Computed values

W(110) (clean surface), C atom (in C5H13O2Si; bonded to 3 H and O; one of 2 alike) of reacted Si(nPr)(OMe)3 (split into C5H13O2Si (on W) and CH3O (on W)), adsorbed at an areal density of 0.67/nm²
functional: r2SCAN ΔSCF on r2SCAN+rVV10 geometries
remark: its lab check passed, but had no case like this; other products may be lower
C 1s BE (vs. EF, one-point calibration to experiment): 286.36 eV

cubic Co (Fm-3m, no. 225), interstitial C paired with Cu substituting for Co, cell with 108 lattice sites, defect–defect distance 1.93 Å, 4 bridging host atoms, C 5-fold coordinated to Co
functional: r²SCAN
nearest C–Co separation: 1.83 Å

interstitial H in non-crystalline In-Si oxide of metal ratio In:Si = 5:1, 155-atom model no. 2, EF = E_CBM, chemical potential from ½H2
functional: r²SCAN
remark: a learned potential made the glass; not checked against measurements; includes a lasting rearrangement of the glass
minimum E_form over sites (q = -1, hydroxyl next to 2 trapped electrons): -0.16 eV

H_i near the o-Hf0.5Zr0.5O2(100)/a-Al2O3 interface, 6.5 Å into the orthorhombic Hf0.5Zr0.5O2 from interface 1, bonded to 1 O at charge +1, bonded to 1 Hf + 1 Zr at charge -1, Fermi level at the VBM of orthorhombic Hf0.5Zr0.5O2, against H2 molecules
functional: r²SCAN
remark: one site in one model; its depth differs with its charge; not checked against measurements
E_f (q = +1): -1.96 eV
E_f (q = -1): 4.45 eV

hydroxylated m-HfO2(-111) (2.3 terminal OH and 2.3 μ-OH per nm²), band of the O-H stretch of hydrogen-bonded OH bonded to two Hf (one mode per cell) at the reacting site before the step O-H* + GaEt3 → O-GaEt2* + C2H6, 1.3 nm² per periodic cell
functional: rev-vdW-DF2
remark: not checked against measurements
IR band intensity per simulation cell (electric field along the surface normal): 38 km/mol

Zn4SeS3 (P-43m), interstitial Mn, an ordered alloy
functional: DD-RSH-CAM
remark: a lower state may be missing; less sure for a partly filled d or f shell; this method missed its lab check
(+2/+1) defect level above the top of the valence band: 3.01 eV
(+2/+1) defect level below the bottom of the conduction band: 0.69 eV

aqueous equilibrium [Ce(SO4)(H2O)7]²⁺ + H2O ⇌ [Ce(SO4)(OH)(H2O)7]⁺ + H⁺, ligand, in any protonation state: sulfate
functional: r2SCAN-D4/SMD//B3LYP-D4 with 12 explicit outer waters
remark: the same calculation in ωB97M-V/SMD missed its lab check; the method's mean absolute error on like measurements is 2.6 log units
negative base-10 logarithm of the acid dissociation constant at 25 °C: -0.7

Si0.5Ge0.5(100)(2×1) with two H per dimer (one on each atom), etch step (*Ge)(*Si)SiF2 + HF(g) + H2O(g) → (*Ge)SiF3 + *SiH + H2O(g) (HF breaking the Si-Si back bond, with H2O as the proton's relay; once the site has reacted with 1 HF), at the Si initially bonded to F at 1.60 and 1.61 Å, Si at 2.35 Å and Ge at 2.39 Å, breaking its 2.35 Å bond, 1.22 nm² cell
functional: r2SCAN+rVV10
remark: one random arrangement of the alloy
d(Si–F) of the new bond in the product: 1.59 Å
d(Si–H) of the new bond in the product: 1.49 Å

Cu2O (Pn-3m), vacancy of Cu, net spin 1 μB at charge 0 and 0 μB at charge -1, in a metastable form at charge 0
functional: HSE
mass-weighted displacement ΔQ between charge states 0 and -1: 1.66 amu^½ Å
maximum atomic displacement between charge states 0 and -1: 0.11 Å

InGaZnO4 in a low-density amorphous state at 4.75 g/cm³, O atom (bonded to 3 In; 3.38 Å from the defect) at an O vacancy with one H 3.0 Å away (charge -1; as H on metal; the missing O was bonded to 2 In and 1 Zn; the metals nearest to the vacant site are In at 1.4 Å, In at 2.4 Å, Zn at 2.6 Å, Ga at 3.1 Å and In at 3.7 Å)
functional: r²SCAN
remark: not checked against measurements; a learned potential made the glass; metals trap two of the electrons, and in HSE06 such forms are almost never as stable as charge +1; without the cell's charged background, about 0.2 eV higher per unit of positive charge; with the core hole its sign may differ
O 1s binding energy shift in the initial-state approximation, relative to the O mean in the pristine film: -0.06 eV
initial-state ΔBE(O 1s) vs. the same atom without the defect: -0.09 eV

Mg adatom on free-standing monolayer 2H-MoSe2
functional: r2SCAN+rVV10
lowest-energy charge state for a mid-gap Fermi level: 1 e

Hf0.5Zr0.5O2 (polar orthorhombic Pca2₁) doped with La on 12.5% of the cation sublattice and charge-balanced by vacancies on 3.12% of O sites, (001)-oriented film at 0% epitaxial strain, biaxial, one Hf14Zr14La4O62 special quasirandom structure, uniform switching through the t-phase
functional: r2SCAN+rVV10
remark: not checked against measurements; the tetragonal structure is distorted; the reversed state isn't stable
barrier to reach the tetragonal phase: 8.6 meV per formula unit

SiH2I2 adsorbed on Si-terminated IrSi(011) (axes b < a < c) precovered with 2.5 CH2CHCH2 per nm², slab cell with a surface area of 1.57 nm²
functional: RPBE//rev-vdW-DF2
remark: the same calculation in rev-vdW-DF2 missed its lab check on clean surfaces; it may split as it lands; an adsorbed state may be short-lived; it binds differently on the clean surface
E_ads − E_ads(clean surface), positive if weaker: 0.03 eV

(10-14)-oriented MgCl2 surface, reaction Mg(CH3COO)* + Cl* → Mg vacancy + MgCl(CH3COO)(g) at a top Mg atom (originally bonded to 5 Cl), 1.56 nm² slab cell
functional: RPBE//r2SCAN+rVV10
remark: not checked against measurements
energy cost of releasing the etch product from the surface into the gas phase: 1.53 eV

dimerized Ge(100)-(2×1) with one terminal Ge-I bond per dimer atom, etch step (*Ge)2(*GeI)GeI + HI(g) → (*Ge)(*GeI)GeI2 + *GeH (HI breaking the Ge-Ge back bond), A_cell = 1.28 nm²
functional: transition-state theory on HSE06-D3(BJ)//r2SCAN+rVV10 with a ωB97M-V cluster correction
remark: r2SCAN+rVV10 missed its lab check on barriers; a higher saddle may lie on the way; a lower path may exist
decadic logarithm of the barrier-crossing frequency per vacant site in s⁻¹ from the gas at 1 Torr and 25 °C: -40.6
decadic logarithm of the barrier-crossing frequency per vacant site in s⁻¹ from the gas at 1 Torr and 250 °C: -21.9
decadic logarithm of the barrier-crossing frequency per vacant site in s⁻¹ from the gas at 1 Torr and 600 °C: -11.8
log10 of the rate constant in s⁻¹ for reaction from the adsorbed state at 25 °C: -35.8
log10 of the rate constant in s⁻¹ for reaction from the adsorbed state at 250 °C: -15.4
log10 of the rate constant in s⁻¹ for reaction from the adsorbed state at 600 °C: -4.5

ZrHfO4 (Pc, no. 7), Y-Al pair (Y_Hf–Al_Zr), polar orthorhombic phase, Hf and Zr in alternate (001) planes, charge -1, spin 1/2, about C1 symmetry, nucleus: Hf with 7 O at 2.01 to 2.29 Å, 3.22 Å from the atom with the most spin
functional: HSE
remark: this charge is never the stable one
local spin population from Voronoi analysis: -0.003 electrons
d contribution to the site's PAW-sphere spin magnetisation: -0.002 electrons

monoclinic Al7InN8 (Cm, no. 8), substitutional B on the In site, alloy with an ordered atomic arrangement
functional: r²SCAN
B dopant offset from the lattice site at q = +1: 0.52 Å

hydroxylated α-cristobalite SiO2(101) (4.9 OH/nm², single silanols), etch step (*O)HfF3 + H2O(g) → *OH + HfF3(OH)(g) (H2O breaking the last Hf-O back bond; once the site has reacted with 2 HF; Hf in place of the reacting Si atom; the site also has a dative bond to *OH), A_cell = 1.63 nm²
functional: r2SCAN+rVV10
remark: not checked against measurements; the reference surface relaxed to a lower form
energy of adsorption before reaction (negative = favourable): -0.93 eV
ΣE(isolated products) − ΣE(isolated reactants): 1.47 eV
ΔEr for the most favorable site identified (isolated reactants → isolated products): 1.33 eV

GaAs (F-43m), Bi on As's site at the perfect screw dislocation, Burgers vector 1/2⟨110⟩, line along ⟨110⟩, core structure: glide set, reconstructed with a double period, one defect per 16.0 Å of line
functional: r²SCAN
remark: this method missed its lab check in Si
binding energy to the dislocation in charge state 0 (positive = attractive): 0.52 eV

indium zinc oxide (amorphous, 2 In per 1 Zn), In atom (bonded to 6 O; 3.19 Å from the defect) at interstitial H (charge -1; as H on metal; nearest metals Zn at 1.7 Å, In at 1.9 Å, In at 2.7 Å, In at 3.1 Å and In at 3.2 Å)
functional: HSE06 on r2SCAN geometries
remark: such values missed their lab check, which had only other elements; a learned potential made the glass; usually not the lowest form at this charge
C_Q(¹¹⁵In): 201 MHz

gallium zinc oxide (amorphous, 2 Ga per 1 Zn), Ga atom (bonded to 4 O; 3.93 Å from the defect) at an O vacancy with one H 4.1 Å away (charge -1; as H on metal; the missing O was bonded to 2 Ga and 1 Zn; the metals nearest to the vacant site are Zn at 1.3 Å, Ga at 1.4 Å, Ga at 2.5 Å, Ga at 3.3 Å and Ga at 3.7 Å)
functional: r²SCAN
remark: such values missed their lab check; a learned potential made the glass; metals trap two of the electrons; includes a lasting rearrangement of the glass
C_Q(⁷¹Ga): -10.6 MHz
ηQ: 0.45

α-Al2O3 (R-3c), interstitial Ru, charge +1, spin 1/2, about Ci symmetry, nucleus: Al with 6 O at 1.84 to 1.97 Å, 3.67 Å from the atom with the most spin, mean of 2 alike
functional: DD-PBE0 on HSE06 geometries
local spin population from Voronoi analysis: 0.001 electrons

nitrogen interstitial close to the SiO2/Si3N4 interface, 1.7 Å into the amorphous SiO2 from interface 1, bonded to 3 Si at charge +1, bonded to 2 Si at charge -3, Fermi level at the VBM of amorphous Si3N4, against N2 molecules
functional: r²SCAN
remark: one site in one model; includes a wider rearrangement of the stack; the defect moves or rebonds away from this site; not converged with the cell's size; not checked against measurements
E_f (q = 0): 3.97 eV

reaction RhCp(CO)2* → Rh(CO)2* + (Cp)* on Rh(111) precovered with 7.6 CO per nm², slab cell with a surface area of 1.57 nm²
functional: harmonic transition-state theory on RPBE//rev-vdW-DF2
remark: DFT didn't follow the whole path; may be too fast, as any rise to the separated fragments isn't counted
log10 kf(200 °C) in s⁻¹: -13.1
log10 kf(300 °C) in s⁻¹: -8.6
log10 kf(400 °C) in s⁻¹: -5.5
log10(reaction probability per collision from the gas) at 300 °C, site blocking by the layer ignored: -27.7